Relaxed structures from a DFT study of Co substituting for Cu at the coincidence interface of Al-terminated θ-CuAl2(001) with O-terminated α-quartz SiO2(0001)

They can include metastable forms and reference structures, such as a clean host or a free molecule. Learned potentials proposed many of the starting structures, and made any amorphous part.

A periodic cell (Al60CoCu29O60Si25), relaxed in r2SCAN with the first 33 atoms held:
175
Lattice="6.0007 6.0007 0 -12.0015 6.0007 0 0.1169 0.6609 22.6178" pbc="T T T"
Al 0.619 3.66 0.053
Al -5.55 5.508 0.087
Al 3.239 3.536 0.199
Al -7.924 4.222 0.271
Cu -5.971 8.107 0.367
Cu 0.267 1.267 0.821
Al 4.254 6.035 0.824
Al -0.19 6.169 0.822
Cu -5.81 2.96 0.87
Al -7.875 6.956 1.012
Cu -3.74 4.125 1.244
Al -4.161 9.247 1.242
Si 0.973 8.276 19.82
Si -8.948 5.575 20.029
Si -3.844 6.82 20.084
Si -0.735 3.488 20.204
Si -7.188 10.127 20.227
O -0.461 8.734 20.315
O -10.153 6.341 20.795
O -2.442 6.659 20.939
O -5.091 6.608 21.023
O 2.003 7.923 21.016
O -8.457 9.69 21.11
O -2.273 10.514 21.092
O 0.512 3.317 21.195
O -2.027 3.926 21.155
Al -1.923 8.589 21.187
O -5.868 10.186 21.176
Cu -9.641 8.009 22.038
Al -5.25 11.638 22.083
Al -3.192 2.905 22.272
Al -2.028 5.475 22.258
Cu 2.129 6.307 22.436
Cu -2.006 7.807 1.088
Cu -9.874 5.683 1.415
Cu -1.139 3.592 1.748
Cu -4.199 6.746 1.77
Cu 1.938 7.028 1.811
Cu -7.163 9.681 1.964
Al -2.226 5.647 2.87
Al 0.853 4.776 2.992
Al -5.186 4.757 3.108
Al -6.132 7.683 3.12
Al -0.202 7.694 3.114
Al -0.265 1.627 3.158
Al 2.752 2.839 3.224
Al -3.186 2.826 3.261
Al -8.066 5.733 3.288
Al -3.017 8.556 3.346
Al 3.814 5.626 3.351
Al -5.056 10.493 3.383
Cu -7.085 3.703 4.22
Cu -1.103 3.722 4.247
Cu -10.181 6.683 4.153
Cu 1.835 6.723 4.284
Cu -4.149 6.671 4.356
Cu -7.141 9.658 4.439
Al -2.068 1.656 5.496
Al 0.929 2.681 5.482
Al -5.053 2.773 5.465
Al -3.124 4.686 5.477
Al -0.134 5.71 5.462
Al -6.175 5.763 5.505
Al -8.149 7.656 5.516
Al -3.188 10.603 5.488
Al -6.217 11.745 5.546
Al 2.77 4.6 5.643
Al -2.049 7.555 5.571
Al -5.119 8.72 5.634
Cu -1.067 3.679 6.638
Cu -10.152 6.64 6.648
Cu -1.116 9.682 6.579
Cu 1.914 6.7 6.733
Cu -4.136 6.698 6.793
Cu -7.209 9.668 6.893
Al -8.002 5.788 7.689
Al -0.164 7.557 7.73
Al -3.114 2.788 7.774
Al -5.051 4.671 7.845
Al 0.913 4.721 7.926
Al -2.153 5.689 7.937
Al -3.109 8.684 7.909
Al -5.158 10.645 7.892
Al 3.947 5.795 7.98
Al 0.045 1.63 8.132
Al -6.101 7.76 8.092
Al -9.236 8.557 8.08
Cu -0.991 9.563 8.877
Cu -1.16 3.708 8.997
Co -9.99 6.335 9.081
Cu 2.015 6.914 9.207
Cu -4.123 6.792 9.363
Cu -7.22 9.746 9.433
Al -8.653 4.695 10.074
Al -8.007 7.237 10.094
Al -5.984 5.367 10.277
Al 0.566 8.511 10.29
Al -2.122 7.93 10.411
Al 0.676 3.928 10.486
Al -2.427 2.446 10.565
Al -5.467 11.149 10.57
Al -1.736 5.286 10.814
Al 3.36 5.537 10.755
Al -5.626 8.168 10.876
Al -10.422 7.652 10.972
O -5.343 3.957 11.507
O -2.496 9.521 11.528
O -2.767 3.965 11.735
O 4.118 7.1 11.71
O -4.974 9.725 11.711
O -0.202 4.984 11.792
O -8.798 7.589 11.801
O -11.433 6.444 11.947
O 2.306 5.298 12.142
O -6.291 7.663 12.455
Si -4.149 4.158 12.611
Si -3.657 9.551 12.675
Si -0.721 0.856 12.855
Si 0.92 5.423 12.912
Si -7.763 7.85 13.033
O -4.285 5.64 13.207
O -3.523 8.151 13.441
O 0.474 6.872 13.509
O -0.475 2.224 13.635
O -8.078 9.324 13.617
O -3.601 10.793 13.677
O -4.196 3.075 13.799
O 5.046 5.653 13.887
O 0.957 4.367 14.136
O -8.043 6.823 14.242
Si -3.853 6.797 14.249
Si 1.067 7.891 14.629
Si -7.414 10.319 14.684
Si 0.042 3.224 14.797
Si -8.816 5.571 14.863
O -2.511 6.273 14.982
O -5.006 7.116 15.325
O -1.254 3.933 15.423
O -6.19 9.521 15.402
O -7.745 4.542 15.466
O 2.144 7.064 15.491
O -0.073 8.525 15.586
O 3.542 4.783 15.806
O 0.888 2.407 15.884
O -9.879 6.07 15.967
Si -2.008 5.194 16.082
Si -5.677 8.245 16.27
Si 2.701 5.95 16.531
Si -0.881 9.628 16.461
O -3.287 4.522 16.791
Si -10.503 7.276 16.859
O -1.017 5.998 17.068
O -6.865 7.481 17.058
O -5.859 4.574 17.278
O 1.481 5.175 17.268
O -4.558 8.806 17.292
O 3.67 6.774 17.518
O -1.932 8.929 17.491
O -11.695 6.669 17.759
O -9.346 7.952 17.775
Si -4.391 4.643 17.953
Si 0.198 5.717 18.106
Si -3.341 9.225 18.233
Si -7.825 7.795 18.331
Si 4.902 6.802 18.558
O -4.059 6.056 18.684
O -3.46 10.751 18.721
O 0.74 7.045 18.802
O -4.256 3.451 19.003
O -7.148 9.114 18.961
O -0.394 4.673 19.166
O -1.13 2.187 19.366
O -7.85 6.629 19.459
O 4.688 5.619 19.613
O -3.406 8.387 19.667

A periodic cell (Al60CoCu29O60Si25), relaxed in r2SCAN with the first 33 atoms held:
175
Lattice="6.0007 6.0007 0 -12.0015 6.0007 0 0.1169 0.6609 22.6178" pbc="T T T"
Al 0.619 3.66 0.053
Al -5.55 5.508 0.087
Al 3.239 3.536 0.199
Al -7.924 4.222 0.271
Cu -5.971 8.107 0.367
Cu 0.267 1.267 0.821
Al 4.254 6.035 0.824
Al -0.19 6.169 0.822
Cu -5.81 2.96 0.87
Al -7.875 6.956 1.012
Cu -3.74 4.125 1.244
Al -4.161 9.247 1.242
Si 0.973 8.276 19.82
Si -8.948 5.575 20.029
Si -3.844 6.82 20.084
Si -0.735 3.488 20.204
Si -7.188 10.127 20.227
O -0.461 8.734 20.315
O -10.153 6.341 20.795
O -2.442 6.659 20.939
O -5.091 6.608 21.023
O 2.003 7.923 21.016
O -8.457 9.69 21.11
O -2.273 10.514 21.092
O 0.512 3.317 21.195
O -2.027 3.926 21.155
Al -1.923 8.589 21.187
O -5.868 10.186 21.176
Cu -9.641 8.009 22.038
Al -5.25 11.638 22.083
Al -3.192 2.905 22.272
Al -2.028 5.475 22.258
Cu 2.129 6.307 22.436
Cu -2.005 7.807 1.082
Cu -9.873 5.68 1.408
Cu -1.141 3.598 1.753
Cu -4.197 6.748 1.756
Cu 1.941 7.027 1.811
Cu -7.165 9.678 1.973
Al -2.232 5.659 2.872
Al 0.854 4.783 2.99
Al -5.197 4.763 3.085
Al -6.125 7.683 3.117
Al -0.205 7.693 3.107
Al -0.256 1.632 3.165
Al -3.191 2.831 3.264
Al 2.753 2.838 3.253
Al -8.079 5.737 3.289
Al -3.014 8.549 3.334
Al 3.816 5.625 3.351
Al -5.042 10.495 3.394
Cu -7.088 3.706 4.196
Cu -1.103 3.733 4.244
Cu -10.179 6.687 4.185
Cu -4.148 6.667 4.344
Cu 1.84 6.719 4.288
Cu -7.135 9.659 4.446
Al -5.059 2.765 5.447
Al -2.067 1.656 5.497
Al 0.935 2.688 5.5
Al -3.153 4.678 5.478
Al -6.161 5.748 5.473
Al -0.146 5.738 5.466
Al -3.186 10.604 5.498
Al -8.132 7.634 5.555
Al -2.081 7.551 5.561
Al -5.099 8.703 5.625
Al -6.202 11.748 5.572
Al 2.767 4.616 5.652
Cu -1.117 9.657 6.539
Cu -1.077 3.699 6.626
Cu -10.121 6.629 6.701
Cu 1.899 6.72 6.74
Cu -4.155 6.687 6.804
Cu -7.202 9.676 6.883
Al -7.906 5.695 7.721
Al -3.108 2.788 7.777
Al -5.1 4.618 7.831
Al -0.193 7.604 7.752
Al 0.887 4.762 7.923
Al -2.194 5.67 7.931
Al -3.071 8.685 7.943
Al -5.145 10.577 7.88
Al -0.051 1.674 8.001
Al 3.938 5.793 7.986
Al -6.096 7.753 8.076
Al -9.236 8.648 8.054
Co -1.018 9.562 8.854
Cu -1.162 3.729 8.998
Cu -10.031 6.364 9.111
Cu 2.012 6.92 9.22
Cu -4.121 6.784 9.359
Cu -7.216 9.734 9.431
Al -8.542 4.647 10.115
Al -7.966 7.285 10.095
Al -6.007 5.333 10.218
Al 0.583 8.65 10.185
Al -2.076 7.962 10.38
Al 0.677 3.981 10.465
Al -2.422 2.475 10.573
Al -5.543 11.084 10.616
Al -1.732 5.332 10.836
Al 3.356 5.565 10.764
Al -5.569 8.117 10.885
Al -10.432 7.738 11.04
O -5.313 3.988 11.507
O -2.486 9.53 11.595
O -2.744 3.983 11.749
O 4.123 7.124 11.72
O -4.975 9.71 11.734
O -0.183 5.004 11.793
O -8.8 7.588 11.798
O -11.431 6.45 11.915
O 2.326 5.313 12.165
O -6.289 7.637 12.449
Si -4.133 4.176 12.617
Si -3.662 9.561 12.713
Si -0.712 0.861 12.851
Si 0.932 5.438 12.92
Si -7.754 7.846 13.031
O -4.265 5.655 13.219
O 0.48 6.885 13.512
O -3.544 8.174 13.497
O -0.428 2.22 13.634
O -8.061 9.326 13.6
O -3.637 10.816 13.704
O -4.186 3.09 13.804
O 5.071 5.648 13.872
O 0.965 4.38 14.145
O -8.052 6.83 14.243
Si -3.854 6.802 14.276
Si 1.072 7.906 14.629
Si -7.404 10.32 14.674
Si 0.052 3.235 14.801
Si -8.824 5.584 14.877
O -2.509 6.288 15.008
O -5.019 7.096 15.347
O -1.261 3.935 15.403
O -6.191 9.515 15.401
O -7.751 4.551 15.467
O 2.146 7.077 15.495
O -0.073 8.537 15.584
O 3.545 4.795 15.785
O 0.884 2.425 15.904
O -9.872 6.092 15.989
Si -2.004 5.191 16.086
Si -5.683 8.241 16.277
Si 2.706 5.956 16.524
Si -0.883 9.635 16.461
O -3.28 4.515 16.797
Si -10.503 7.294 16.877
O -1.003 5.987 17.067
O -6.879 7.485 17.059
O -5.858 4.578 17.278
O 1.494 5.175 17.268
O -4.563 8.807 17.295
O 3.68 6.773 17.511
O -1.934 8.933 17.488
O -11.692 6.676 17.773
O -9.352 7.973 17.796
Si -4.39 4.643 17.953
Si 0.21 5.713 18.107
Si -3.343 9.225 18.233
Si -7.829 7.8 18.339
Si 4.9 6.803 18.562
O -4.058 6.056 18.683
O -3.46 10.752 18.721
O 0.745 7.043 18.803
O -4.258 3.452 19.004
O -7.14 9.115 18.963
O -0.384 4.668 19.165
O -1.138 2.188 19.369
O -7.851 6.63 19.462
O 4.683 5.619 19.614
O -3.406 8.387 19.666

A periodic cell (Al60CoCu29O60Si25), relaxed in r2SCAN with the first 33 atoms held:
175
Lattice="6.0007 6.0007 0 -12.0015 6.0007 0 0.1169 0.6609 22.6178" pbc="T T T"
Al 0.619 3.66 0.053
Al -5.55 5.508 0.087
Al 3.239 3.536 0.199
Al -7.924 4.222 0.271
Cu -5.971 8.107 0.367
Cu 0.267 1.267 0.821
Al 4.254 6.035 0.824
Al -0.19 6.169 0.822
Cu -5.81 2.96 0.87
Al -7.875 6.956 1.012
Cu -3.74 4.125 1.244
Al -4.161 9.247 1.242
Si 0.973 8.276 19.82
Si -8.948 5.575 20.029
Si -3.844 6.82 20.084
Si -0.735 3.488 20.204
Si -7.188 10.127 20.227
O -0.461 8.734 20.315
O -10.153 6.341 20.795
O -2.442 6.659 20.939
O -5.091 6.608 21.023
O 2.003 7.923 21.016
O -8.457 9.69 21.11
O -2.273 10.514 21.092
O 0.512 3.317 21.195
O -2.027 3.926 21.155
Al -1.923 8.589 21.187
O -5.868 10.186 21.176
Cu -9.641 8.009 22.038
Al -5.25 11.638 22.083
Al -3.192 2.905 22.272
Al -2.028 5.475 22.258
Cu 2.129 6.307 22.436
Cu -2.004 7.804 1.086
Cu -9.87 5.681 1.413
Cu -1.139 3.604 1.751
Cu -4.199 6.75 1.766
Cu 1.94 7.032 1.812
Cu -7.157 9.693 1.963
Al -2.235 5.659 2.872
Al 0.853 4.792 2.994
Al -5.19 4.769 3.101
Al -6.128 7.688 3.116
Al -0.201 7.706 3.116
Al -0.26 1.646 3.165
Al 2.748 2.848 3.221
Al -3.184 2.837 3.262
Al 3.812 5.646 3.349
Al -8.07 5.743 3.297
Al -3.007 8.56 3.345
Al -5.035 10.508 3.392
Cu -7.085 3.717 4.222
Cu -1.105 3.747 4.248
Cu -10.182 6.703 4.167
Cu 1.834 6.738 4.289
Cu -4.147 6.682 4.363
Cu -7.139 9.674 4.422
Al -2.069 1.675 5.507
Al 0.93 2.707 5.487
Al -5.053 2.791 5.467
Al -3.13 4.706 5.489
Al -0.147 5.742 5.467
Al -6.163 5.78 5.498
Al -8.154 7.657 5.51
Al -3.196 10.63 5.515
Al 2.753 4.632 5.629
Al -2.069 7.587 5.591
Al -5.114 8.727 5.62
Al -6.204 11.761 5.552
Cu -1.118 9.7 6.577
Cu -1.077 3.719 6.651
Cu -10.142 6.666 6.695
Cu 1.912 6.725 6.736
Cu -4.148 6.733 6.818
Cu -7.214 9.667 6.824
Al -7.948 5.821 7.675
Al -0.18 7.598 7.74
Al -3.129 2.811 7.773
Al -5.056 4.695 7.867
Al -2.161 5.691 7.949
Al -3.156 8.751 7.926
Al -0.074 1.657 7.958
Al 0.845 4.804 7.976
Al 3.896 5.698 8.029
Al -5.267 10.625 7.955
Al -6.106 7.822 8.113
Al -9.22 8.76 8.083
Cu -1.03 9.621 8.876
Cu -1.16 3.673 9.038
Cu -10.052 6.419 9.094
Cu 1.973 6.963 9.202
Cu -4.119 6.796 9.404
Co -7.194 9.73 9.366
Al -8.586 4.803 10.144
Al -8.041 7.461 10.099
Al -6.012 5.428 10.288
Al 0.482 8.525 10.329
Al -2.162 7.986 10.417
Al -2.51 2.377 10.583
Al 0.671 4.047 10.594
Al -5.647 11.061 10.591
Al 3.409 5.383 10.662
Al -1.877 5.26 10.775
Al -5.704 8.296 10.862
Al -10.527 7.73 11.044
O -5.425 3.988 11.542
O -2.517 9.582 11.554
O -2.86 3.922 11.708
O 2.004 5.114 11.779
O 3.965 7.011 11.788
O -8.894 7.596 11.836
O -4.995 9.762 11.776
O -0.421 5.009 11.867
O -11.545 6.445 11.878
O -6.356 7.681 12.421
Si -4.206 4.178 12.614
Si -3.666 9.588 12.708
Si -0.795 0.842 12.856
Si 0.81 5.425 12.851
Si -7.814 7.877 13.03
O -4.277 5.679 13.177
O 0.564 6.904 13.448
O -3.521 8.188 13.477
O -0.494 2.223 13.607
O -8.115 9.366 13.6
O -3.61 10.836 13.703
O -4.222 3.137 13.842
O 5.051 5.658 13.924
O 0.962 4.377 14.074
Si -3.846 6.809 14.247
O -8.057 6.87 14.267
Si 1.081 7.905 14.628
Si -7.423 10.315 14.696
Si 0.056 3.226 14.758
Si -8.8 5.595 14.882
O -2.504 6.264 14.969
O -5 7.101 15.331
O -1.218 3.944 15.417
O -7.712 4.558 15.44
O -6.207 9.492 15.39
O 2.153 7.068 15.484
O -0.093 8.49 15.577
O 0.932 2.405 15.82
O 3.537 4.778 15.822
O -9.849 6.066 16.01
Si -1.999 5.191 16.076
Si -5.681 8.229 16.27
Si -0.878 9.622 16.445
Si 2.696 5.954 16.536
O -3.271 4.511 16.789
Si -10.493 7.297 16.85
O -1.024 6.005 17.068
O -6.87 7.47 17.06
O -5.841 4.553 17.26
O 1.467 5.179 17.256
O -4.568 8.809 17.288
O 3.658 6.78 17.524
O -1.945 8.943 17.47
O -11.708 6.711 17.733
O -9.35 7.982 17.776
Si -4.379 4.635 17.949
Si 0.191 5.72 18.105
Si -3.349 9.228 18.227
Si -7.829 7.8 18.331
Si 4.899 6.81 18.554
O -4.058 6.049 18.683
O -3.468 10.751 18.724
O 0.738 7.044 18.802
O -4.25 3.445 19
O -7.143 9.112 18.962
O -0.396 4.668 19.158
O -1.138 2.186 19.372
O -7.856 6.629 19.453
O 4.703 5.614 19.596
O -3.405 8.384 19.657

A periodic cell (Al60CoCu29O60Si25), relaxed in r2SCAN with the first 33 atoms held:
175
Lattice="6.0007 6.0007 0 -12.0015 6.0007 0 0.1169 0.6609 22.6178" pbc="T T T"
Al 0.619 3.66 0.053
Al -5.55 5.508 0.087
Al 3.239 3.536 0.199
Al -7.924 4.222 0.271
Cu -5.971 8.107 0.367
Cu 0.267 1.267 0.821
Al 4.254 6.035 0.824
Al -0.19 6.169 0.822
Cu -5.81 2.96 0.87
Al -7.875 6.956 1.012
Cu -3.74 4.125 1.244
Al -4.161 9.247 1.242
Si 0.973 8.276 19.82
Si -8.948 5.575 20.029
Si -3.844 6.82 20.084
Si -0.735 3.488 20.204
Si -7.188 10.127 20.227
O -0.461 8.734 20.315
O -10.153 6.341 20.795
O -2.442 6.659 20.939
O -5.091 6.608 21.023
O 2.003 7.923 21.016
O -8.457 9.69 21.11
O -2.273 10.514 21.092
O 0.512 3.317 21.195
O -2.027 3.926 21.155
Al -1.923 8.589 21.187
O -5.868 10.186 21.176
Cu -9.641 8.009 22.038
Al -5.25 11.638 22.083
Al -3.192 2.905 22.272
Al -2.028 5.475 22.258
Cu 2.129 6.307 22.436
Cu -2.003 7.806 1.087
Cu -9.872 5.679 1.409
Cu -1.14 3.603 1.746
Cu -4.202 6.754 1.761
Cu 1.934 7.03 1.808
Cu -7.166 9.692 1.973
Al -2.23 5.668 2.86
Al 0.865 4.793 2.975
Al -5.176 4.765 3.11
Al -6.131 7.694 3.113
Al -0.209 7.703 3.123
Al -0.255 1.64 3.158
Al -3.187 2.832 3.249
Al 2.748 2.852 3.249
Al -8.084 5.744 3.293
Al -3 8.565 3.339
Al 3.815 5.641 3.357
Al -5.044 10.508 3.397
Cu -7.084 3.726 4.219
Cu -1.101 3.745 4.219
Cu -10.185 6.698 4.186
Cu -4.146 6.689 4.35
Cu 1.839 6.738 4.28
Cu -7.137 9.674 4.446
Al -0.132 5.744 5.434
Al -2.074 1.68 5.477
Al 0.927 2.702 5.486
Al -5.039 2.792 5.462
Al -3.126 4.708 5.462
Al -6.168 5.781 5.486
Al -8.152 7.665 5.536
Al -3.2 10.628 5.511
Al -2.06 7.57 5.581
Al -5.111 8.716 5.622
Al -6.216 11.775 5.575
Al 2.755 4.623 5.651
Cu -1.069 3.726 6.582
Cu -1.123 9.696 6.569
Cu -10.164 6.674 6.713
Cu 1.915 6.724 6.731
Cu -4.128 6.708 6.801
Cu -7.195 9.691 6.885
Al -7.94 5.808 7.667
Al -0.149 7.588 7.714
Al -3.029 2.798 7.81
Al -5.04 4.662 7.807
Al -3.114 8.703 7.932
Al -5.145 10.603 7.883
Al 0.805 4.784 7.982
Al -2.15 5.664 7.962
Al 3.914 5.784 7.988
Al -9.236 8.681 8.04
Al -0.065 1.788 8.093
Al -6.082 7.773 8.082
Cu -0.97 9.567 8.867
Co -1.175 3.765 8.957
Cu -10.028 6.38 9.118
Cu 2.02 6.956 9.191
Cu -4.112 6.8 9.367
Cu -7.23 9.751 9.438
Al -8.564 4.691 10.105
Al -7.955 7.289 10.081
Al -5.946 5.351 10.27
Al 0.554 8.48 10.316
Al -2.107 7.916 10.416
Al -2.322 2.519 10.528
Al 0.465 3.801 10.499
Al -5.551 11.089 10.613
Al -1.733 5.232 10.764
Al 3.327 5.599 10.76
Al -5.577 8.142 10.879
Al -10.405 7.698 11.097
O -5.333 3.945 11.505
O -2.472 9.526 11.55
O 4.138 7.119 11.694
O -4.952 9.712 11.716
O -2.764 3.967 11.768
O -0.217 4.968 11.818
O -8.767 7.554 11.811
O -11.425 6.413 11.945
O 2.319 5.326 12.16
O -6.263 7.65 12.454
Si -4.146 4.148 12.623
Si -3.638 9.544 12.689
Si -0.724 0.844 12.849
Si 0.921 5.411 12.909
Si -7.728 7.826 13.045
O -4.306 5.629 13.223
O -3.516 8.138 13.44
O 0.463 6.853 13.523
O -0.441 2.198 13.64
O -8.069 9.294 13.624
O -3.603 10.787 13.691
O -4.212 3.065 13.809
O 5.037 5.634 13.867
O 0.979 4.35 14.135
O -8.007 6.79 14.244
Si -3.855 6.787 14.253
Si 1.06 7.874 14.634
Si -7.415 10.308 14.682
Si 0.053 3.22 14.796
Si -8.808 5.56 14.875
O -2.513 6.267 14.986
O -5.003 7.119 15.328
O -1.255 3.927 15.399
O -6.185 9.522 15.405
O -7.755 4.52 15.483
O 2.144 7.055 15.497
O -0.076 8.507 15.6
O 3.543 4.775 15.803
O 0.882 2.412 15.903
O -9.87 6.084 15.966
Si -2.001 5.183 16.076
Si -5.672 8.247 16.275
Si 2.706 5.944 16.533
Si -0.876 9.613 16.474
O -3.274 4.513 16.798
Si -10.499 7.28 16.868
O -1 5.982 17.056
O -6.862 7.483 17.06
O -5.85 4.569 17.274
O 1.495 5.166 17.283
O -4.551 8.809 17.293
O 3.684 6.768 17.51
O -1.923 8.919 17.511
O -11.684 6.661 17.77
O -9.342 7.956 17.782
Si -4.383 4.64 17.953
Si 0.206 5.713 18.107
Si -3.337 9.223 18.239
Si -7.821 7.795 18.335
Si 4.907 6.8 18.559
O -4.056 6.057 18.683
O -3.456 10.752 18.719
O 0.739 7.048 18.797
O -4.254 3.452 19.008
O -7.142 9.114 18.962
O -0.394 4.677 19.17
O -1.127 2.188 19.362
O -7.848 6.629 19.462
O 4.687 5.62 19.616
O -3.41 8.39 19.673

A periodic cell (Al60CoCu29O60Si25), relaxed in r2SCAN with the first 33 atoms held:
175
Lattice="6.0007 6.0007 0 -12.0015 6.0007 0 0.1169 0.6609 22.6178" pbc="T T T"
Al 0.619 3.66 0.053
Al -5.55 5.508 0.087
Al 3.239 3.536 0.199
Al -7.924 4.222 0.271
Cu -5.971 8.107 0.367
Cu 0.267 1.267 0.821
Al 4.254 6.035 0.824
Al -0.19 6.169 0.822
Cu -5.81 2.96 0.87
Al -7.875 6.956 1.012
Cu -3.74 4.125 1.244
Al -4.161 9.247 1.242
Si 0.973 8.276 19.82
Si -8.948 5.575 20.029
Si -3.844 6.82 20.084
Si -0.735 3.488 20.204
Si -7.188 10.127 20.227
O -0.461 8.734 20.315
O -10.153 6.341 20.795
O -2.442 6.659 20.939
O -5.091 6.608 21.023
O 2.003 7.923 21.016
O -8.457 9.69 21.11
O -2.273 10.514 21.092
O 0.512 3.317 21.195
O -2.027 3.926 21.155
Al -1.923 8.589 21.187
O -5.868 10.186 21.176
Cu -9.641 8.009 22.038
Al -5.25 11.638 22.083
Al -3.192 2.905 22.272
Al -2.028 5.475 22.258
Cu 2.129 6.307 22.436
Cu -2.003 7.805 1.078
Cu -9.871 5.679 1.42
Cu -1.133 3.605 1.752
Cu -4.194 6.75 1.761
Cu 1.94 7.041 1.806
Cu -7.15 9.682 1.97
Al -2.222 5.658 2.866
Al 0.867 4.786 2.982
Al -5.186 4.767 3.097
Al -6.12 7.682 3.122
Al -0.197 7.697 3.118
Al -0.241 1.647 3.161
Al 2.764 2.845 3.236
Al -3.173 2.841 3.261
Al -8.06 5.728 3.294
Al -2.982 8.558 3.331
Al 3.836 5.628 3.356
Al -5.022 10.487 3.409
Cu -7.069 3.713 4.232
Cu -1.085 3.741 4.249
Cu -10.168 6.691 4.16
Cu -4.125 6.68 4.347
Cu 1.855 6.728 4.27
Cu -7.12 9.661 4.453
Al -2.047 1.667 5.486
Al 0.943 2.693 5.493
Al -5.035 2.789 5.458
Al -3.105 4.702 5.476
Al -0.124 5.737 5.458
Al -6.136 5.77 5.492
Al -8.134 7.643 5.511
Al -3.168 10.61 5.523
Al 2.779 4.61 5.646
Al -2.033 7.59 5.573
Al -5.097 8.706 5.639
Al -6.193 11.75 5.562
Cu -1.062 3.72 6.645
Cu -1.092 9.702 6.589
Cu -10.119 6.646 6.686
Cu 1.926 6.714 6.711
Cu -4.09 6.713 6.778
Cu -7.184 9.632 6.897
Al -3.115 2.798 7.735
Al -7.894 5.841 7.67
Al -0.132 7.614 7.73
Al -4.986 4.742 7.894
Al -5.157 10.607 7.878
Al -0.056 1.632 7.97
Al 0.842 4.81 7.985
Al -2.156 5.71 7.968
Al 3.914 5.785 7.969
Al -9.27 8.689 8.043
Al -3.111 8.662 7.989
Al -5.926 7.734 8.205
Cu -0.967 9.62 8.875
Cu -1.164 3.651 9.018
Cu -10.003 6.376 9.101
Cu 1.961 6.99 9.187
Co -3.98 6.726 9.414
Cu -7.244 9.773 9.418
Al -7.944 7.372 10.088
Al -8.464 4.799 10.175
Al -5.835 5.364 10.294
Al -2.223 8 10.434
Al 0.383 8.413 10.422
Al -2.511 2.392 10.565
Al 0.615 4.069 10.589
Al -5.535 11.071 10.594
Al -2.036 5.242 10.715
Al 3.311 5.54 10.68
Al -5.426 8.037 10.903
Al -10.483 7.765 11.006
O -5.421 3.923 11.583
O -2.482 9.618 11.598
O -2.866 3.863 11.731
O -4.978 9.707 11.73
O -0.501 5.065 11.812
O 1.944 5.161 11.795
O 3.991 7.008 11.775
O -8.829 7.628 11.776
O -11.496 6.456 11.875
O -6.305 7.632 12.421
Si -4.202 4.129 12.647
Si -3.667 9.582 12.709
Si -0.763 0.833 12.841
Si 0.715 5.456 12.832
Si -7.769 7.862 13
O -4.268 5.631 13.214
O -3.528 8.162 13.45
O 0.486 6.924 13.462
O -0.501 2.213 13.602
O -8.069 9.351 13.57
O -3.661 10.811 13.729
O -4.205 3.099 13.881
O 5.075 5.646 13.904
O 0.889 4.399 14.045
O -8.075 6.848 14.216
Si -3.842 6.794 14.251
Si 1.05 7.889 14.651
Si -7.409 10.308 14.679
Si 0.03 3.227 14.751
Si -8.818 5.594 14.872
O -2.494 6.273 14.98
O -4.996 7.103 15.331
O -1.253 3.918 15.42
O -7.727 4.565 15.442
O -6.2 9.494 15.392
O 2.106 7.025 15.496
O -0.109 8.499 15.597
O 0.932 2.428 15.809
O 3.528 4.766 15.787
O -9.849 6.092 16.002
Si -2.001 5.186 16.08
Si -5.68 8.228 16.271
Si 2.695 5.927 16.535
Si -0.891 9.636 16.454
O -3.28 4.523 16.793
Si -10.494 7.321 16.843
O -0.999 5.987 17.056
O -6.877 7.473 17.052
O -5.853 4.568 17.265
O 1.489 5.149 17.288
O -4.573 8.806 17.295
O 3.671 6.763 17.502
O -1.953 8.951 17.478
O 0.298 0.73 17.728
O -9.35 8.001 17.771
Si -4.389 4.642 17.951
Si 0.204 5.711 18.11
Si -3.357 9.231 18.234
Si -7.831 7.804 18.327
Si 4.901 6.811 18.547
O -4.062 6.056 18.682
O -3.479 10.754 18.727
O 0.744 7.045 18.797
O -4.257 3.45 19
O -7.14 9.111 18.962
O -0.4 4.674 19.167
O -1.145 2.189 19.366
O -7.861 6.629 19.444
O 4.709 5.614 19.59
O -3.408 8.386 19.662
